DFT results

[r²SCAN] Na3Pd3Cd2 (P-62m): unscreened intraband plasma energy = 5.06 eV, lowest of the three principal unscreened plasma energies = 4.19 eV, lowest plasmon excitation energy = 7.90 eV, interband absorption edge = 0.60 eV, −Re(ε)/Im(ε) at a wavelength of 633 nm = 0.57, total solar absorptance of an opaque surface = 34 %
[r²SCAN] TiNbMo4 (Cmmm): unscreened intraband plasma energy = 6.44 eV, lowest of the three principal unscreened plasma energies = 5.32 eV, lowest plasmon excitation energy = 11.07 eV, −Re(ε)/Im(ε) at a wavelength of 633 nm = 0.00, total solar absorptance of an opaque surface = 35 %, visible light transmittance of a 10 nm film = 15 %
[r²SCAN] Co3Ga2Ge2 (Immm): unscreened intraband plasma energy = 4.82 eV, lowest of the three principal unscreened plasma energies = 3.25 eV, lowest plasmon excitation energy = 19.03 eV, total solar absorptance of an opaque surface = 49 %, visible light transmittance of a 10 nm film = 31 %, spectral width of the indefinite-permittivity range = 0.00 eV
[r²SCAN] LaCu2Al2 (I4/mmm): unscreened intraband plasma energy = 5.26 eV, lowest of the three principal unscreened plasma energies = 5.14 eV, lowest plasmon excitation energy = 13.03 eV, −Re(ε)/Im(ε) at a wavelength of 633 nm = 0.41, total solar absorptance of an opaque surface = 38 %, visible light transmittance of a 10 nm film = 37 %